HSEsol predicts that CsBAsO₄F (space group P2₁3) has a computed Eg of 6.80 eV. r²SCAN gives a (0001)-oriented Ba₄TiIr₂O₁₂ surface (space group R-3m) an E_surf of 0.45 J/m2. r²SCAN predicts that NaAl(CO₃)₂ (space group R-3) has a calculated density of 2.91 g/cc and an E_coh per atom of 5.78 eV per atom. r²SCAN gives Li₅Fe₃Co₂RuAs₆ (space group Pmm2) a computed Eg of 0.00 eV.